Calculated properties

## AlBN2 in C222, Si at the B position, 25% silicon-substituted, +3% equibiaxial strain in (110) ∥ cubic {100}
DFT (PBEsol) results
lattice parameter along the a axis: 3.990 Å
b lattice parameter: 4.068 Å
lattice constant c: 8.470 Å
average nearest-neighbor distance at the 4-coordinate dopant site: 1.789 Å
volume change per atom: 3.829 %

## Ta4W, (100) film, about 7 Å thick ({210} on the underlying cubic axes), with Nb for the outermost Ta
HISS results
workfunction: 4.03 eV

## magnesium molybdenum fluoride MgMoF6 in C2/m, freestanding sheet, 2-layer slab
HSE06+D3 results
calculated band-gap energy: 2.27 eV

## AlB2N3 in Pm, Sb substituting for N (site 4 of 6), 1 in 36
r2SCAN+D3(BJ)-ATM results
remark: doubtful: the cell isn't fully relaxed
substitution energy: 10.28 eV

## ZrTiGe in P-62m
DFT (PBEsol) results
remark: without LO-TO splitting
highest phonon wavenumber at q = 0 (without LO–TO splitting): 310 1/cm

## ZrNi8 intermetallic in I4/mmm
SevenNet-0 (machine-learned potential) results
single-crystal elastic constant C44: 85.41 GPa
highest phonon frequency at q = 0 for the cell used in the calculation: 266.3 1/cm
Voigt-Reuss-Hill Poisson ratio ν_VRH: 0.343
polycrystalline longitudinal sound velocity: 5.407 km/s
transverse elastic wave velocity in the polycrystal: 2.643 km/s
Debye temperature (elastic): 389.0 K

## Ag4CuIn in P3m1, (11-20) surface, 4.4 Å film
DFT (PBEsol) results
E_surf: 1.00 J/m^2

## TaNb2Al9 intermetallic in C2/m, (1 0 0) surface plane, 8.6 Å thick film
DFT-LDA results
remark: doubtful: it includes the strain energy of another functional's geometry
E_surf: 2.59 J/m^2

## Al3PAs2 in P63mc, (10-10) surface, 3.4 Å film
MACE-MPA-0 (machine-learned potential) results
E_surf: 0.58 J/m^2

## Si4C(1 0 1) surface in I4_1/amd, 10.4 Å thick film
r2SCAN meta-GGA results
E_surf: 1.21 J/m^2

## Co4NiIn5 intermetallic in P4/mmm
MACE-MPA-0 (machine-learned potential) results
single-crystal elastic constant C44: 79.23 GPa
Voigt-Reuss-Hill Poisson ratio ν_VRH: 0.310
polycrystalline longitudinal sound velocity: 4.558 km/s
transverse elastic wave velocity in the polycrystal: 2.393 km/s
Debye temperature (elastic): 320.7 K

## Mg4Sc5Au intermetallic in P4/mmm, neutral Mg vacancy (8-fold site), supercell size: 40 atoms
DFT (PBEsol) results
density of electronic states g(E) within roughly 0.4 eV on either side of the Fermi level: 1.124 states/eV per atom

## indium gallium vanadium oxide InGaV2O8 in P2
r2SCAN meta-GGA results
V/N: 10.4 A^3/atom

## CaHfIr in P4/nmm, Ti substituting for Hf, 1 in 8
r2SCAN+SOC results
density of electronic states g(E) within roughly 0.4 eV on either side of the Fermi level: 0.846 states/eV per atom

## ZrCu4Al8 intermetallic in Immm, neutral Al vacancy (site 3 of 4), 26-atom cell, chemical potentials of the pure elements
HSE06 hybrid DFT results
remark: doubtful: it includes the strain energy of another functional's geometry
E_form: 0.02 eV

## ordered Mg1.5Zn1.5La(11-20) surface in R3m, 7.5 Å thick film
DFT (PBEsol) results
E_surf: 0.99 J/m^2